Simulation summary

InGaS3 [P3m1]
functional: r2SCAN+rVV10, averaged at 300 K
mean hole mass: 1.93 mₑ